ordered Hf0.25Zr0.75O2 (C222) by DFT-r2SCAN (remark: doubtful) -> directional harmonic mean hole mass ⟨1/mh*⟩⁻¹ 1.173 m₀
HKSn (P2_1/m) by DFT-r2SCAN -> directional harmonic mean hole mass ⟨1/mh*⟩⁻¹ 0.497 m₀
Pb4AsI5 (C2/m) by rev-vdW-DF2 -> directional harmonic mean hole mass ⟨1/mh*⟩⁻¹ 0.208 m₀
BaSrO4 (Pmmm), 1 + 1 superlattice by mBEEF (remark: doubtful) -> directional harmonic mean hole mass ⟨1/mh*⟩⁻¹ 1.173 m₀
KLiCdO2 (P3m1) by r²SCAN+D4 -> directional harmonic mean hole mass ⟨1/mh*⟩⁻¹ 1.057 m₀
AgAl2CuSe4 (I-42m) by r²SCAN+D3(BJ)-ATM -> directional harmonic mean hole mass ⟨1/mh*⟩⁻¹ 0.419 m₀
CaCl4Rb2 (I4/mmm) by DFT-r2SCAN -> directional harmonic mean hole mass ⟨1/mh*⟩⁻¹ 2.678 m₀
Ag3Br5Na2 (C2/m) by DFT-r2SCAN -> directional harmonic mean hole mass ⟨1/mh*⟩⁻¹ 0.911 m₀
SrMg2PAs (P3m1) by TASK -> directional harmonic mean hole mass ⟨1/mh*⟩⁻¹ 0.422 m₀
AgCdScSe3 (Cm) by DFT-PBEsol (remark: doubtful) -> directional harmonic mean hole mass ⟨1/mh*⟩⁻¹ 0.514 m₀
AtBaHO (C2/m) by r²SCAN+D3(BJ) -> directional harmonic mean hole mass ⟨1/mh*⟩⁻¹ 1.217 m₀, Γ-point frequency of the computational cell's topmost phonon branch 3765 1/cm
Al4GaInN6 (P3m1) by HLE17 -> directional harmonic mean hole mass ⟨1/mh*⟩⁻¹ 0.869 m₀
Li3Sr3P2Sb (P-62m) by mBEEF -> directional harmonic mean hole mass ⟨1/mh*⟩⁻¹ 0.335 m₀
NNaSeSr2 (P4/mmm) by LMBJ (remark: doubtful) -> directional harmonic mean hole mass ⟨1/mh*⟩⁻¹ 0.575 m₀
Au3TaSe4 (P-43m) by DFT-r2SCAN -> directional harmonic mean hole mass ⟨1/mh*⟩⁻¹ 0.434 m₀
Al4S7Sr (C2/c) by DFT (LDA) (remark: doubtful) -> directional harmonic mean hole mass ⟨1/mh*⟩⁻¹ 0.948 m₀